When Ir2TaV (space group I4/mmm) is calculated with r²SCAN (remark: doubtful), the energy difference ΔE with respect to the P4/mmm arrangement having 0% dissimilar-atom pairs is 3.788 meV/atom.